First-principles data

dried amorphous SiO2, with strained, exposed Si and 1.4 free OH per nm², C atom (in C3H9HfO3; bonded to 3 H and O; C-O 1.45 Å) of reacted Hf(OMe)4 (split into C3H9HfO3 (on O and Si) and CH3O (on Si)), coverage 0.69 per nm² by PBEsol ΔSCF on r2SCAN+rVV10 geometries (remark: its lab check passed, but had no case like this; one small patch, and a learned potential made the glass; the surface is metastable, as it has a lower form; other products may be lower) -> C 1s XPS peak position on a binding-energy scale zeroed at the adsorbate-free surface's vacuum level and calibrated with one measured line 292.67 eV
Ru(0001) slab with an ordered (2×2) overlayer of O adatoms in threefold hcp positions (¼ monolayer), C atom (bonded to 3 H and C) of intact adsorbed RuCpEt(CO)2, areal coverage of 0.99 per square nanometer by r2SCAN ΔSCF on r2SCAN+rVV10 geometries (remark: its lab check passed, but had no case like this; at best metastable, as a reacted form is lower; the hole is probably overscreened in this small cell) -> binding energy E_b of the carbon 1s level with respect to the Fermi energy after calibration to one experimental line 284.61 eV
bare Mo(110), C atom (bonded to O and 2 C, and to Mo of the surface) of intact adsorbed acetone, coverage 0.89 per nm² by r2SCAN ΔSCF on r2SCAN+rVV10 geometries -> binding energy E_b of the carbon 1s level with respect to the Fermi energy after calibration to one experimental line 285.11 eV
amorphous HfO₂ surface at a coverage of 6.7 OH per nm², C atom (bonded to 2 H, C and Ga; one of 3 alike) of intact adsorbed GaEt3, areal coverage of 0.84 per square nanometer by HSE06 ΔSCF on r2SCAN+rVV10 geometries (remark: its lab check passed, but had no case like this; one small patch, and a learned potential made the glass) -> C 1s XPS peak position on a binding-energy scale zeroed at the adsorbate-free surface's vacuum level and calibrated with one measured line 287.50 eV